DFT results

According to r2SCAN, Ti$_4$W$_2$C$_3$P$_3$ (space group C2/c, monoclinic) has a heat of formation of -0.90 eV atom⁻¹.

According to r2SCAN, SrHCl$_3$ (space group P2$_1$/c, monoclinic) has an energy above hull (E$_{hull}$) of 23 meV atom⁻¹, an energy of cohesion of 3.53 eV atom⁻¹ and a calculated density of 2.70 g/cm³.